DFT results

Re replacing Si (Re_Si) in 4H-SiC (charge-state-specific ground-state geometry) was studied in DD-r2SCAN (remark: not checked against measurements), where its defect relaxation volume for q = 0 equals 6.8 Å3, its slope of the defect formation energy versus biaxial strain in the (001) plane (tensile positive) for charge state 0 equals -182 meV/%, its rate of change of the formation energy with uniaxial-stress tensile strain along [100], q = 0, lowest value over orientations equals -80 meV/% and its rate of change of the formation energy with uniaxial-stress tensile strain along [100], q = 0, highest value over orientations equals -56 meV/%.